DFT results

According to DFT-r2SCAN, a regular near-interface Ge–Ge bond in GeO2/Ge(001) model 2 (0.0 Å into the Ge from interface 1, total charge 0, reaction: Ge-Ge + HF → Ge-F + H-Ge) (remark: one path at one site in one model; may include a change elsewhere in the stack; the products have a lower arrangement; not checked against measurements) has an energy of the final state with respect to the neutral site plus free HF of 0.34 eV.
According to DFT-r2SCAN, a Ga atom (bonded to 4 O; 2.32 Å from the defect) at interstitial H (charge +1; as a hydroxyl; nearest metals Ga at 2.3 Å, Ga at 2.5 Å, In at 2.8 Å, Ga at 2.8 Å and In at 3.3 Å) in amorphous In-Ga oxide (In:Ga = 1:5) (remark: such values missed their lab check; a learned potential made the glass; includes a lasting rearrangement of the glass) has a C_Q(⁷¹Ga) of -16.3 MHz and an asymmetry parameter η of the electric field gradient tensor of 0.53.
According to r2SCAN-D4//ωB97X-D3(BJ), the gas-phase formation of HfH4 and SiH3OCH3 from HfH3(CH3O) and SiH4 via ligand exchange (remark: not checked against measurements) has an enthalpy change of the reaction at 298 K of 146.1 kJ/mol.
At the DFT-HSE06 level, a Ge vacancy near the interface of SiO2 on Si0.5Ge0.5(001) strained to Si (6.4 Å into the Si0.5Ge0.5 from interface 1, at a site bonded to 2 Ge + 2 Si) (remark: one site in one model; a nearby site is lower; a lower state of another sort isn't counted; this method missed its lab check) shows a Fermi level position above the Si0.5Ge0.5 VBM where the stable charge state changes between 0 and -1 of 0.19 eV, a depth of the (0/-1) level below the Si0.5Ge0.5 conduction band minimum of 0.55 eV, a Fermi level above the amorphous SiO2 VBM at which charge states 0 and -1 have equal formation energy of 4.16 eV, an E_CBM(a-SiO2) − ε(0/-1) of 3.31 eV, a Fermi level position above the Si0.5Ge0.5 VBM where the stable charge state changes between -1 and -2 of 0.50 eV and a depth of the (-1/-2) level below the Si0.5Ge0.5 conduction band minimum of 0.24 eV.
According to r2SCAN+rVV10, the band of the antisymmetric Hf-O stretch of O bonded to C and Hf (one mode per cell) at the reacting site after the step O-Hf(OMe)3* → O-HfH(OMe)2* + H2C=O (earlier: Hf(OMe)4 monomer binds at O-H and loses OMe as MeOH) on (101) surface of α-cristobalite SiO2 with 4.9 Q³ silanols/nm² (1.6 nm² surface cell) (remark: the product may have lower forms) has a bond length averaged over the stretching bonds of 2.001 Å and a longitudinal interatomic force constant (Cartesian IFC) of the bond of 14.4 eV/Å².
According to HSE06-D3//r2SCAN+rVV10, TaCl5 on the clean wurtzite ZnO(10-10) surface (coverage 0.75 per nm², reacted: split into TaCl3 (on O and Zn) and 2 × Cl (on Zn), 2 Ta-Cl bonds opened) (remark: not checked against measurements; other products may be lower) has a ΔE_ads, reactive, from the gas phase (exothermic < 0) of -4.33 eV.
According to LAK on r2SCAN geometries, the F-43m CdTe host with copper incorporated at 6.25% of the cadmium lattice positions (9.0×10²⁰ cm⁻³) (periodic impurity array (q = 0), undoped r2SCAN+rVV10 latt. params., w/o SOC) (remark: the same calculation in HSE06 missed its lab check) has a computed energy gap change due to doping, between the band edges of host character of -0.163 eV.
At the PBEsol + non-self-consistent spin-orbit coupling on rescaled r2SCAN geometries level, a freestanding 2.34-nm-thick (110)-oriented thin film of purple plague (Fm-3m) (11 atomic layers thick, [1-10] transport direction, T = 300 K) (remark: not checked against measurements) shows a width-normalized ballistic conductance at ΔEF = -0.2 eV of 19.0 G₀/nm, a width-normalized ballistic conductance at ΔEF = -0.1 eV of 18.4 G₀/nm, a width-normalized ballistic conductance at ΔEF = +0.1 eV of 17.3 G₀/nm and a width-normalized ballistic conductance at ΔEF = +0.2 eV of 16.9 G₀/nm.